Calculated properties

| Crystal | Symmetry | System | Functional | Remark | Result |
|---|---|---|---|---|---|
| Ta5Sn | - | (010) film, about 14 Å thick ({110} on the underlying cubic axes), with V for the outermost Ta | PBEsol | doubtful | mean nearest-neighbour distance 2.710 Å; thickness between the outermost atoms 10.98 Å; d_NN between a substituted site and the rest of the film 2.584 Å |
| Ta3AlC2 MAX phase | - | Si_C center, site fraction 1/16 | r2SCAN | - | DOS near E_F (about ±0.4 eV) 0.200 states/eV per atom |
| B4C2SeS | I-4 | - | LAK | - | strong optical absorption onset E_onset at 10 μm⁻¹ 4.439 eV; reflectivity R(λ = 589 nm) 22.64 %; index of refraction at 589 nm 2.816; k (589 nm) 0.002; index of refraction at 193 nm 4.176; k (193 nm) 1.784 |
| InGa3N2As2 | P3m1 | - | PBEsol | - | lowest optical phonon frequency at Γ (imaginary shown as negative) 29.42 cm-1 |
| Ru4IrNiAl4 | P4mm | - | r2SCAN | - | atomic volume 13.1 A^3/atom |
| (1 1 0)-oriented PdNiCu surface | I4mm | film thickness 5.6 Å | r2SCAN | - | net magnetization 0.38 μ_B/atom |
| YScZn6 | P4/mmm | - | PBEsol | - | DOS near E_F (about ±0.4 eV) 0.298 states/eV per atom |
| (10-10)-oriented Cd6S2Se3Te surface | P31m | film thickness 19.3 Å | rSCAN | - | ionization potential 5.99 eV |